| Formula | Symmetry | Functional | Enthalpy of formation [eV atom⁻¹] |
|---|---|---|---|
| INbTe3 | P-1 | r²SCAN+rVV10 | -0.4 |
| Ga4SnTe9 | P4 | r²SCAN+rVV10 | -0.3 |
| BeTe (beryllium telluride) | P6_3mc | r²SCAN+rVV10 | -0.5 |
| CoAlSi | F-43m | r2SCAN meta-GGA | -0.3 |
| Al3C5Hf3 | R3m | r2SCAN meta-GGA | -0.7 |
| Cs3Sc(PO4)2 | P-3m1 | r2SCAN meta-GGA | -2.7 |
| Au8S16Sc7Y | Pm | r²SCANh | -1.4 |
| CN2Nb4 | I4/mmm | r2SCAN meta-GGA | -1.0 |